Computed values

We ran DFT-HSE06 on Pb2PoI2 (#166) and found that its computed least direct gap is 1.71 eV, its computed band gap with spin-orbit coupling is 0.53 eV and its computed least direct gap with spin-orbit coupling is 0.53 eV.
We ran DFT-HSE06 on Y2CuInS4 (#63) and found that its computed least direct gap is 1.80 eV and its computed band gap with spin-orbit coupling is 1.35 eV.
When CsKNpS3 (#15) is calculated with DFT-HSE06, the computed least direct gap is 2.24 eV.
When Rb3Ba2UTe6 (#12) is calculated with DFT-HSE06, the computed least direct gap is 1.42 eV.